{"formula": "MgAl2Se4", "sg": "P-42m", "xc": "DSH", "calculated widest DOS gap near the Fermi level EF [eV]": 3.714, "calculated highest occupied to lowest unoccupied eigenvalue gap [eV]": 3.714}
{"formula": "Nb5Se4", "sg": "No. 87", "case": "Br incorporated on the Se sublattice (BrSe), 1 in 12", "xc": "DFT (PBEsol)", "near-Fermi-level density of states (DOS, window half-width ≈ 0.4 eV) [states/eV per atom]": 0.570}
{"formula": "2H delafossite silver aluminium oxide", "case": "Fe incorporated on the Ag sublattice (FeAg), 1 in 8", "xc": "r²SCAN+rVV10", "total magnetic moment per cell [μ_B]": 3, "maximum local spin moment [μ_B]": 2.913}
{"formula": "TlFeS2", "sg": "C2/m", "xc": "DFT (PBEsol)", "remark": "not the ground state; doubtful", "near-Fermi-level density of states (DOS, window half-width ≈ 0.2 eV) [states/eV per atom]": 0.568}
{"formula": "InAl5P2As4", "sg": "No. 6", "xc": "r2SCAN meta-GGA", "cell parameter a [angstrom]": 6.954, "lattice parameter b [angstrom]": 4.011, "lattice constant c [angstrom]": 9.851}
{"formula": "LaPdAgSn2", "sg": "No. 129", "xc": "DFT (PBEsol)", "near-Fermi-level density of states (DOS, window half-width ≈ 0.2 eV) [states/eV per atom]": 0.424, "arithmetic mean of the Voigt and Reuss shear moduli [GPa]": 30.61, "Young's modulus E in the Hill approximation [GPa]": 82.69, "elastic stiffness constant C11 [GPa]": 134.6, "elastic stiffness constant C12 [GPa]": 54.64, "elastic stiffness constant C13 [GPa]": 82.21}
{"formula": "KAgCO3 (silver potassium carbonate)", "sg": "No. 54", "xc": "HSE06 hybrid DFT", "calculated widest DOS gap near the Fermi level EF [eV]": 3.800, "calculated highest occupied to lowest unoccupied eigenvalue gap [eV]": 3.800}
{"formula": "Sc4Pt2AuAg", "sg": "No. 166", "case": "neutral Pt vacancy (VPt), 32-atom cell", "xc": "r2SCAN meta-GGA", "average nearest-neighbor outward relaxation at the defect site [angstrom]": -0.007, "max. displacement of host atoms [angstrom]": 0.063}
{"formula": "CaCu2Au2Al8", "sg": "No. 12", "xc": "DFT (PBEsol)", "mean atomic volume [A^3/atom]": 16.1}
{"formula": "wadsleyite (dimagnesium silicate)", "sg": "No. 74", "case": "Mn incorporated on the Mg sublattice (MnMg) (site 1 of 3), 1 in 8", "xc": "PBEsol+DMFT", "maximum long-time d-shell magnetic moment in the paramagnetic phase [μ_B]": 4.831, "largest equal-time local magnetic moment of any d shell [μ_B]": 4.847}
{"formula": "Ti3InN", "sg": "No. 65", "case": "neutral N vacancy (VN), 30-atom cell, from the pure elements", "xc": "DFT (PBEsol)", "E_form [eV]": 5.01}
{"formula": "WFe2Al", "sg": "No. 123", "case": "Sn incorporated on the Al sublattice (SnAl), 1 in 8", "xc": "r2SCAN meta-GGA", "remark": "doubtful: the cells may be in different spin or electronic states, so their differences needn't come from the stated change", "near-Fermi-level density of states (DOS, window half-width ≈ 0.4 eV) [states/eV per atom]": 0.693}